Calculated properties

Task: estimate the rev-vdW-DF2 result for chemisorbed N on stepped Mo(321) (adsorbate density 5.4 N nm⁻² (3/cell), lowest-energy position of the weakest-bound atom, remaining adsorbates on the surface).
Answer: vibrational frequency of N in the fixed host (lowest of three modes) 332 cm⁻¹, vibrational frequency of N in the fixed host (middle of three modes) 449 cm⁻¹ and vibrational frequency of N in the fixed host (highest of three modes) 580 cm⁻¹